AlGa2AgBa in No. 119 by r2SCAN → absorptive part of the interband relative permittivity at 0.5 eV 42, absorptive part of the interband relative permittivity at 0.75 eV 33, absorptive part of the interband relative permittivity at 1 eV 18, absorptive part of the interband relative permittivity at 1.25 eV 14, absorptive part of the interband relative permittivity at 1.5 eV 15, absorptive part of the interband relative permittivity at 2 eV 22
Cu2YSr in No. 38 by r2SCAN → formation energy per atom -0.05 eV per atom
ordered Sr1.5Ca0.5N in No. 12 by r2SCAN+rVV10 → bulk modulus 29 GPa
SnIn2La9 in No. 123 by r2SCAN → shear modulus G 23.7 GPa, tensile modulus 58.8 GPa, Poisson's coefficient ν 0.24, ρ_calc 6.79 g/cm³, bulk modulus (K) 37.9 GPa, universal anisotropy index A^U 0.26
MgAu2Bi in P4/mmm by r2SCAN → formation energy per atom -0.25 eV per atom
Na2CuP2O7 in C2/c by HSE06 → calculated energy gap 4.32 eV
La2Ir4ZnGe3 in P-4m2 by r2SCAN → number of electrons in occupied 5d states per La atom 2.1, DOS-weighted average of E − EF over occupied La 5d states -3.00 eV, number of electrons in occupied 4f states per La atom 0.2, DOS-weighted average of E − EF over occupied La 4f states -2.07 eV, number of electrons in occupied 5d states per Ir atom 8.1, DOS-weighted average of E − EF over occupied Ir 5d states -2.90 eV
Pt2CoTi3 in No. 123 by r2SCAN → real dielectric function ε1(633 nm) -3.0, imaginary part of the dielectric constant at a wavelength of 633 nm 21
RuLa3Ca2 in No. 71 by r2SCAN → unscreened Drude ħω_p 2.37 eV, minimum unscreened ħω_p over polarizations 1.93 eV, energy of the lowest-lying plasmon 9.67 eV, localized surface plasmon resonance quality factor −ε1/ε2 at 633 nm 0.48, solar absorptance at zero transmittance 41 %, T_vis of a 10 nm film 36 %
BaCo2Ga3Al6 in P6/mmm by r2SCAN → Drude plasma energy ħΩ_p 3.38 eV, Fermi-surface rms average of vF 7.40 ×10⁵ m/s, ρ·λ 32.8 ×10⁻¹⁶ Ω m², lowest free-carrier plasma energy 2.84 eV, Drude plasma energy (maximum over directions) 4.27 eV, resistivity × MFP along the best axis 22.0 ×10⁻¹⁶ Ω m²
Pd5TlSb in P4/mmm by r2SCAN → real dielectric function ε1(633 nm) -14, imaginary part of the dielectric constant at a wavelength of 633 nm 23
CrYSi2 in No. 63 by r2SCAN → DOS(EF) 0.28 per eV per atom
Al4SrO7 in No. 31 by r2SCAN → Bader volume averaged over Sr sites 20.5 Å³, Bader volume averaged over Al sites 3.5 Å³, Bader volume averaged over O sites 17.9 Å³
TiPdPtCu in I-4m2 by r2SCAN → real dielectric function ε1(633 nm) 7.1, imaginary part of the dielectric constant at a wavelength of 633 nm 29
SnIn2MgO6 in No. 146 by r2SCAN → shortest Sn–O distance 2.04 angstrom, shortest Mg–O distance 2.06 angstrom, shortest In–O distance 2.12 angstrom
GaZn2Mg in No. 123 by r2SCAN → spectral position of the reflectivity minimum 720 nm, reflectance at the local minimum of the reflection spectrum 79 %